DFT results

1. In<sub>4</sub>SSe<sub>3</sub> (P6<sub>3</sub>mc): r²SCAN's bands fitted to HSE06's (with spin-orbit coupling) HSE06+SOC band gap of the bands used 1.25 eV